When KPr(SO4)2 (space group P-1) is calculated with r2SCAN meta-GGA, the occupation n_2p per O atom is 4.9 and the centre of gravity of the occupied O 2p states with respect to the top of the valence band is -2.65 eV.
When Ca3Zn3Al (space group C2/m) is calculated with r2SCAN meta-GGA, the occupation n_3d per Zn atom is 10, the occupied Zn 3d band centre relative to EF is -7.36 eV, the occupation n_3p per Al atom is 3.3 and the occupied Al 3p band centre relative to EF is -2.19 eV.
We ran r2SCAN meta-GGA on Ni8RhSe8 (space group Fm-3m) and found that its occupation n_3d per Ni atom is 8.8, its occupied Ni 3d band centre relative to EF is -2.30 eV, its occupation n_4d per Rh atom is 8.1, its occupied Rh 4d band centre relative to EF is -3.15 eV, its occupation n_4p per Se atom is 4.5 and its occupied Se 4p band centre relative to EF is -4.89 eV.
We ran r2SCAN meta-GGA on K2RhO3 (space group P63/mcm) and found that its occupation n_3p per K atom is 5.9, its centre of gravity of the occupied K 3p states with respect to the top of the valence band is -13.29 eV, its occupation n_4d per Rh atom is 7.0, its centre of gravity of the occupied Rh 4d states with respect to the top of the valence band is -2.85 eV, its occupation n_2p per O atom is 5.0 and its centre of gravity of the occupied O 2p states with respect to the top of the valence band is -2.94 eV.
When K(H2SeO3)(HSeO3) (space group P21/c) is calculated with r2SCAN+rVV10, the occupation n_2p per O atom is 4.9 and the centre of gravity of the occupied O 2p states with respect to the top of the valence band is -2.68 eV.
We ran r2SCAN meta-GGA on Hf4Co2Ga5 (space group P2/m) and found that its occupation n_5d per Hf atom is 3.1, its occupied Hf 5d band centre relative to EF is -2.49 eV, its occupation n_3d per Co atom is 7.8, its occupied Co 3d band centre relative to EF is -2.20 eV, its occupation n_4s per Ga atom is 1.1 and its occupied Ga 4s band centre relative to EF is -6.75 eV.
We ran r2SCAN meta-GGA on PrPt2B2C (space group I4/mmm) and found that its occupation n_5d per Pr atom is 1.9, its occupied Pr 5d band centre relative to EF is -3.67 eV, its occupation n_5d per Pt atom is 8.8, its occupied Pt 5d band centre relative to EF is -4.53 eV, its occupation n_2p per B atom is 2.5 and its occupied B 2p band centre relative to EF is -5.65 eV.
When CaPdAu2 (space group R-3m) is calculated with r2SCAN meta-GGA, the occupation n_4d per Pd atom is 9.6, the occupied Pd 4d band centre relative to EF is -2.52 eV, the occupation n_5d per Au atom is 9.7 and the occupied Au 5d band centre relative to EF is -4.85 eV.
When bastnäsite (Ce(CO3)F) is calculated with r2SCAN+U, the occupation n_5d per Ce atom is 1.0, the centre of gravity of the occupied Ce 5d states with respect to the top of the valence band is -6.05 eV, the occupation n_4f per Ce atom is 1.2, the centre of gravity of the occupied Ce 4f states with respect to the top of the valence band is -0.23 eV, the occupation n_2p per C atom is 1.3 and the centre of gravity of the occupied C 2p states with respect to the top of the valence band is -7.95 eV.
We ran r2SCAN meta-GGA on CaAg (space group Pnma) and found that its occupation n_4d per Ag atom is 9.9 and its occupied Ag 4d band centre relative to EF is -5.12 eV.
When RaMn2P2 (space group I4/mmm) is calculated with r2SCAN meta-GGA, the occupation n_3d per Mn atom is 5.6, the centre of gravity of the occupied Mn 3d states with respect to the top of the valence band is -2.94 eV, the occupation n_3p per P atom is 4.5 and the centre of gravity of the occupied P 3p states with respect to the top of the valence band is -2.85 eV.
We ran r2SCAN meta-GGA on BaNiAs (space group P213) and found that its occupation n_5p per Ba atom is 6.0, its occupied Ba 5p band centre relative to EF is -13.89 eV, its occupation n_3d per Ni atom is 9.0, its occupied Ni 3d band centre relative to EF is -1.74 eV, its occupation n_4s per As atom is 1.7 and its occupied As 4s band centre relative to EF is -11.02 eV.
We ran r2SCAN meta-GGA on Hf3RhPd2Ga3 (space group P-6) and found that its occupation n_5d per Hf atom is 2.9, its occupied Hf 5d band centre relative to EF is -2.77 eV, its occupation n_4d per Rh atom is 8.2, its occupied Rh 4d band centre relative to EF is -3.34 eV, its occupation n_4d per Pd atom is 9.1 and its occupied Pd 4d band centre relative to EF is -4.12 eV.
When YCuTe2 (space group P3m1) is calculated with r2SCAN+rVV10, the occupation n_4d per Y atom is 2.0, the occupation n_3d per Cu atom is 9.8, the centre of gravity of the occupied Cu 3d states with respect to the top of the valence band is -2.70 eV, the occupation n_5s per Te atom is 1.7, the centre of gravity of the occupied Te 5s states with respect to the top of the valence band is -11.44 eV and the occupation n_5p per Te atom is 4.7.
When LiSc(CN2)2 (space group Pbcn) is calculated with r2SCAN meta-GGA, the occupation n_3d per Sc atom is 1.3, the centre of gravity of the occupied Sc 3d states with respect to the top of the valence band is -3.82 eV, the occupation n_2p per C atom is 1.9, the centre of gravity of the occupied C 2p states with respect to the top of the valence band is -4.90 eV, the occupation n_2p per N atom is 4.0 and the centre of gravity of the occupied N 2p states with respect to the top of the valence band is -3.47 eV.
We ran r2SCAN+rVV10 on TlAgPbCl4 (space group P21/m) and found that its occupation n_6s per Tl atom is 1.9, its centre of gravity of the occupied Tl 6s states with respect to the top of the valence band is -3.40 eV, its occupation n_6p per Tl atom is 0.7, its occupation n_4d per Ag atom is 9.9, its centre of gravity of the occupied Ag 4d states with respect to the top of the valence band is -1.92 eV and its occupation n_6s per Pb atom is 2.0.
When YbCuW2O8 (space group P2/c) is calculated with r2SCAN meta-GGA, the occupation n_5d per Yb atom is 1.0, the occupied Yb 5d band centre relative to EF is -5.53 eV, the occupation n_4f per Yb atom is 13.3, the occupied Yb 4f band centre relative to EF is -1.46 eV, the occupation n_3d per Cu atom is 9.5 and the occupied Cu 3d band centre relative to EF is -1.32 eV.
When C5H8AgBrN2 (space group C2/c) is calculated with r2SCAN+rVV10, the occupation n_1s per H atom is 0.7, the centre of gravity of the occupied H 1s states with respect to the top of the valence band is -6.05 eV, the occupation n_4p per Br atom is 5.6 and the centre of gravity of the occupied Br 4p states with respect to the top of the valence band is -1.90 eV.
When Y2AuSn (space group P21/m) is calculated with r2SCAN meta-GGA, the occupation n_5p per Sn atom is 3.4 and the occupied Sn 5p band centre relative to EF is -2.22 eV.
We ran r2SCAN+U on Bi2MnTiO6 (space group R3) and found that its occupation n_3d per Ti atom is 1.9, its centre of gravity of the occupied Ti 3d states with respect to the top of the valence band is -4.07 eV, its occupation n_2p per O atom is 5.0 and its centre of gravity of the occupied O 2p states with respect to the top of the valence band is -3.52 eV.
When Ba2ZnSi2S7 (space group C2/c) is calculated with r2SCAN+rVV10, the occupation n_5p per Ba atom is 6.0, the centre of gravity of the occupied Ba 5p states with respect to the top of the valence band is -11.79 eV, the occupation n_3d per Zn atom is 10, the centre of gravity of the occupied Zn 3d states with respect to the top of the valence band is -5.75 eV, the occupation n_3p per Si atom is 2.2 and the occupation n_3p per S atom is 5.0.
We ran r2SCAN+rVV10 on C4H12N2O8SeU (space group C2/m) and found that its occupation n_2p per N atom is 2.1, its centre of gravity of the occupied N 2p states with respect to the top of the valence band is -6.52 eV, its occupation n_1s per H atom is 0.6, its centre of gravity of the occupied H 1s states with respect to the top of the valence band is -4.54 eV, its occupation n_6d per U atom is 1.7 and its centre of gravity of the occupied U 6d states with respect to the top of the valence band is -3.26 eV.
We ran r2SCAN+rVV10 on YbUTe4 (space group Imm2) and found that its occupation n_5d per Yb atom is 1.9, its occupation n_4f per Yb atom is 13.5, its occupied Yb 4f band centre relative to EF is -0.87 eV, its occupation n_6d per U atom is 2.6, its occupation n_5f per U atom is 2.9 and its occupied U 5f band centre relative to EF is -0.75 eV.
When Cs3AcPu2Te6 (space group C2/m) is calculated with r2SCAN+rVV10, the occupation n_5p per Cs atom is 6.0, the centre of gravity of the occupied Cs 5p states with respect to the top of the valence band is -8.66 eV, the occupation n_6d per Ac atom is 1.8, the occupation n_5f per Ac atom is 0.4, the centre of gravity of the occupied Ac 5f states with respect to the top of the valence band is -2.45 eV and the occupation n_6d per Pu atom is 2.0.